Computed values

- In14AlSb3As12 (No. 82): the study of doping limits (r²SCAN, against HSE06's band edges) p-type doping limit above the VBM -0.39 eV, n-type doping limit (E_CBM − E_F) -1.09 eV
- chalcopyrite CuAlS2: the study of doping limits (r²SCAN+rVV10, against HSE06's band edges) p-type doping limit above the VBM -0.28 eV, n-type doping limit (E_CBM − E_F) 1.47 eV
- BiB2Se4 (P4/nnc): the study of doping limits (r²SCAN+rVV10, against HSE06's band edges) p-type doping limit above the VBM 0.20 eV, n-type doping limit (E_CBM − E_F) 1.33 eV, larger of the n-type and p-type doping limits 1.33 eV
- BaTb2Se4 (Pnma): the study of doping limits (r²SCAN, against HSE06's band edges) p-type doping limit above the VBM -0.49 eV, n-type doping limit (E_CBM − E_F) -0.84 eV, larger of the n-type and p-type doping limits -0.49 eV
- β-Ga2Se3 (Cc): the study of doping limits (r²SCAN+rVV10, against HSE06's band edges) p-type doping limit above the VBM -0.08 eV, n-type doping limit (E_CBM − E_F) 0.08 eV
- Zn3Si2P2Se4 (I-42d): the study of doping limits (r²SCAN, against HSE06's band edges) p-type doping limit above the VBM 0.52 eV, n-type doping limit (E_CBM − E_F) 0.77 eV, doping limit (lesser of n-type and p-type) 0.52 eV
- Y2CuPaO6 (No. 166): the study of doping limits (r²SCAN, against HSE06's band edges) p-type doping limit above the VBM 0.53 eV, n-type doping limit (E_CBM − E_F) 2.30 eV
- Ge2WN4 (No. 194): the study of doping limits (r²SCAN+rVV10, against HSE06's band edges) p-type doping limit above the VBM -0.76 eV
- Zr2Ru4PbSn (No. 123): the study of doping limits (r²SCAN, against HSE06's band edges) p-type doping limit above the VBM -1.11 eV, n-type doping limit (E_CBM − E_F) 0.25 eV
- Li2MgSiTe4 (No. 82): the study of doping limits (r²SCAN+rVV10, against HSE06's band edges) p-type doping limit above the VBM 0.79 eV, n-type doping limit (E_CBM − E_F) 1.04 eV, doping limit (lesser of n-type and p-type) 0.79 eV
- Na2MgSnS4 (No. 10): the study of doping limits (r²SCAN+rVV10, against HSE06's band edges) p-type doping limit above the VBM 0.82 eV, n-type doping limit (E_CBM − E_F) -0.53 eV, doping limit (lesser of n-type and p-type) -0.53 eV
- RbMgP (No. 129): the study of doping limits (r²SCAN, against HSE06's band edges) p-type doping limit above the VBM -0.27 eV, n-type doping limit (E_CBM − E_F) 0.04 eV, larger of the n-type and p-type doping limits 0.04 eV